Computed values

formula	system	method	result
transition state of the gas-phase ligand exchange Ti(N(CH3)2)2Cl2 + Al(CH3)3 → Ti(N(CH3)2)(CH3)Cl2 + Al(N(CH3)2)(CH3)2	on the singlet surface	ωB97X-D3(BJ)	length of the forming Al–N bond 3.03 Å; Mayer bond order between the bond-forming Al and N atoms 0.07
product complex of the gas-phase ligand exchange Zr(N(CH3)2)4 + AlH3 → ZrH(N(CH3)2)3 + AlH2(N(CH3)2)	spin multiplicity 1	ωB97X-D3(BJ)	Al–N distance (bond formed in the reaction) 1.92 Å; Mayer bond order (MBO) of the Al–N bond created during the reaction 0.66
the first transition state in the aqueous cleavage of the Al-N bond of AlF2(H2O)-NHAl(OH)2(H2O) (a cluster model of AlN) by HF2⁻	3 further explicit waters, etchant at 1 mol/L, a path on which the metal first binds the new group; at this point: Al-F forms	B3LYP-D4/C-PCM	internuclear distance of the scissile Al–N bond to the leaving group 1.888 Å; modulus of the imaginary frequency ω_i 112 cm⁻¹; length of the forming Al–F bond 2.645 Å; forming bond–leaving group bond angle 77 deg